crystal, space group, system, theory, remark, ΔH relative to P63/mmc [meV atom⁻¹]
stishovite (silica), -, at 4 GPa, r2SCAN meta-GGA, doubtful, -103.2
sodium disulfide, "Fm-3m, cubic", at 6 GPa, PET-OMat-S (machine-learned potential), -, 541.4
rock-salt gallium phosphide, "Fm-3m, cubic", at 1.5 GPa, revTPSS, doubtful: it includes the strain energy of another functional's geometry, -195.1
zinc-blende GaN, F-43m, at 1.5 GPa, r2SCAN+rVV10, -, -491.2